Calculated properties

crystal  case  theory  association energy (positive = bound) for Fermi energy at mid-gap [eV]  association energy (positive = bound) for Fermi energy at the conduction band edge [eV]
baddeleyite-type HfO2  Sr–Al defect pair (Sr_{Hf}–Al_{Hf})  HSE06 hybrid DFT  0.20  0.20